HfPt3Se6Te2 (No. 156), neutral Pt-on-Te antisite (site 1 of 2), supercell of 36 atoms by r2SCAN+D3(BJ) -> density of electronic states g(E) within roughly 0.4 eV on either side of the Fermi level 0.185 states/eV per atom
Mg2Cu3Zn (No. 194), Zn-site Au, sublattice concentration 1/6 by HSE06 -> density of electronic states g(E) within roughly 0.4 eV on either side of the Fermi level 0.305 states/eV per atom
L12 TiPd3 by r2SCAN -> density of electronic states g(E) within roughly 0.4 eV on either side of the Fermi level 0.792 states/eV per atom
FeCo2S4 (No. 141), neutral Co vacancy defect, supercell of 28 atoms by PBEsol -> density of electronic states g(E) within roughly 0.4 eV on either side of the Fermi level 0.638 states/eV per atom
MgCu2-type YbPt2, Pt-site Cu, sublattice concentration 1/16 by HSE06 -> density of electronic states g(E) within roughly 0.4 eV on either side of the Fermi level 0.535 states/eV per atom
NiAu3As8 (No. 148) by PBEsol -> density of electronic states g(E) within roughly 0.4 eV on either side of the Fermi level 0.410 states/eV per atom
MnCu2Ga (No. 225) by r2SCAN -> density of electronic states g(E) within roughly 0.4 eV on either side of the Fermi level 0.317 states/eV per atom, spin polarization near the Fermi level -10.20 %, largest atomic spin magnetic moment 3.924 Bohr magnetons
B2 CoFe (Pm-3m) by r2SCAN+rVV10 -> density of electronic states g(E) within roughly 0.4 eV on either side of the Fermi level 0.418 states/eV per atom, spin polarization near the Fermi level -36.57 %, largest atomic spin magnetic moment 3.077 Bohr magnetons [expt.: ordered moment = 3 μB (CuZn type, for Fe, ordered state)]
ordered TiTa0.25Nb0.75Ru2 (No. 166), Ti-site W (site 1 of 2), dopant: W, 25% by r2SCAN -> density of electronic states g(E) within roughly 0.4 eV on either side of the Fermi level 0.691 states/eV per atom
U2Ru2Sn (P4/mbm) by HSE06 -> density of electronic states g(E) within roughly 0.4 eV on either side of the Fermi level 0.769 states/eV per atom
In9SnBi2 (No. 123), neutral In vacancy defect (site 2 of 4), supercell of 24 atoms by HSE06 -> density of electronic states g(E) within roughly 0.4 eV on either side of the Fermi level 0.469 states/eV per atom
Ba4LaO5 (No. 79), O-site F (next to 5 Ba and 1 La), sublattice concentration 1/15 by r2SCAN -> density of electronic states g(E) within roughly 0.4 eV on either side of the Fermi level 0.246 states/eV per atom
Co5NiS8 (No. 216), Ni-site Au, sublattice concentration 1/4 by BEEF-vdW -> density of electronic states g(E) within roughly 0.4 eV on either side of the Fermi level 0.678 states/eV per atom
Ca3Au2Zn2Sb4 (No. 164) by r2SCAN+D3(BJ) -> density of electronic states g(E) within roughly 0.4 eV on either side of the Fermi level 0.088 states/eV per atom
Sc4AsBi3 (No. 65), neutral Bi vacancy defect (site 2 of 2), supercell of 32 atoms by BLYP -> density of electronic states g(E) within roughly 0.4 eV on either side of the Fermi level 0.349 states/eV per atom
YCu2P2 (No. 129) by PBEsol+SOC -> density of electronic states g(E) within roughly 0.4 eV on either side of the Fermi level 0.254 states/eV per atom
PtNi2Cu5 (No. 55), Pt-site Ag, sublattice concentration 1/4 by r2SCAN+SOC -> density of electronic states g(E) within roughly 0.4 eV on either side of the Fermi level 0.736 states/eV per atom
rock salt InAs (No. 225), In-site Li, sublattice concentration 1/16 by r2SCAN -> density of electronic states g(E) within roughly 0.4 eV on either side of the Fermi level 0.521 states/eV per atom
Ti4WIn3 (P4/mmm), neutral In vacancy (13-fold site), 32-atom cell by PBEsol -> density of electronic states g(E) within roughly 0.4 eV on either side of the Fermi level 0.815 states/eV per atom
Y3Ir7B2 (No. 12), neutral B vacancy defect, supercell of 36 atoms by r2SCAN -> density of electronic states g(E) within roughly 0.4 eV on either side of the Fermi level 0.734 states/eV per atom
Y5S7 (No. 12), neutral S vacancy defect (site 4 of 4), supercell of 36 atoms by TASK -> density of electronic states g(E) within roughly 0.4 eV on either side of the Fermi level 0.142 states/eV per atom
MgTi2Sn (P4/mmm) by r2SCAN -> density of electronic states g(E) within roughly 0.4 eV on either side of the Fermi level 0.913 states/eV per atom
Pt3Pd5 (No. 166), Pd-site Ni (site 3 of 3), sublattice concentration 1/20 by WC -> density of electronic states g(E) within roughly 0.4 eV on either side of the Fermi level 1.630 states/eV per atom, spin polarization near the Fermi level -9.65 %, net spin magnetic moment per cell 5.544 Bohr magnetons, largest atomic spin magnetic moment 1.014 Bohr magnetons
Hf2V3Fe (No. 166), neutral Hf-on-Fe antisite, supercell of 24 atoms by optB88-vdW -> density of electronic states g(E) within roughly 0.4 eV on either side of the Fermi level 1.106 states/eV per atom